Calculated properties

Within r²SCAN+rVV10, a (0001)-oriented surface of Bi2SnSe4 (space group R-3m, No. 166) is found to have a surface formation energy of 0.1 J/m^2. Within DFT (r2SCAN), the (0001) surface of AlSi3C3N (space group P3m1) (remark: may be polar) is found to have a surface formation energy of 3.8 J/m^2. A (012)-oriented surface of LiGeTe2 (space group P-1, No. 2) was studied in r²SCAN+rVV10 (remark: perhaps lowered by a distortion), where its surface formation energy equals 0.5 J/m^2. A (211)-oriented surface of FeAl3 (space group P4/mmm, No. 123) was studied in DFT (r2SCAN), where its surface formation energy equals 1.4 J/m^2. Within DFT-PBEsol, the (0001) surface of ZrTa2N2 (space group P63/mmc) is found to have a surface formation energy of 2.9 J/m^2. The (210) surface of C5H4 (space group I-42m) was studied in r²SCAN+rVV10, where its surface formation energy equals 0.2 J/m^2. The (011) surface of Ti2MnNiSi2 (space group Pmn21) was studied in r²SCAN+rVV10, where its surface formation energy equals 2.5 J/m^2. A (11-23)-oriented surface of NbRu3SnSb3 (space group R3, No. 146) was studied in r²SCAN+rVV10, where its surface formation energy equals 1.0 J/m^2. Within DFT (r2SCAN), a (331)-oriented surface of half-Heusler TiNiGe (non-spin-polarized) (remark: may be polar) is found to have a surface formation energy of 2.4 J/m^2. Within r²SCAN+rVV10, a (0001)-oriented surface of Lu3RhO6 (space group R-3, No. 148) (remark: perhaps lowered by a distortion) is found to have a surface formation energy of 1.8 J/m^2. Within DFT (r2SCAN), a (001)-oriented surface of SrCaScRuO6 (space group P21, No. 4) is found to have a surface formation energy of 1.3 J/m^2. The (301) surface of Tl2Sn2S3 (space group I213) was studied in r²SCAN+rVV10 (remark: perhaps lowered by a distortion), where its surface formation energy equals 0.3 J/m^2. A (100)-oriented surface of Ca6CoPd8Si3 (space group C2/m, No. 12) (non-spin-polarized) was studied in DFT-PBEsol, where its surface formation energy equals 1.2 J/m^2. Within DFT (r2SCAN), a (11-22)-oriented surface of Ti2CuZn3 (space group P63/mmc, No. 194) is found to have a surface formation energy of 1.8 J/m^2. The (20-1) surface of ZrNb3Mn4Si4 (space group Pm) was studied in DFT (r2SCAN), where its surface formation energy equals 2.5 J/m^2. The (110) surface of K2Mo2O7 (space group C2/c) was studied in DFT (r2SCAN), where its surface formation energy equals 0.2 J/m^2.